Calculated properties

monoclinic CoGeO3(OH) [Pm], no spin / DFT-r2SCAN / volume 8.0 Å³/atom
hexagonal Hf9Mo3Re2 [P6_3/mmc] / DFT-r2SCAN / net magnetic moment 0.00 μB/atom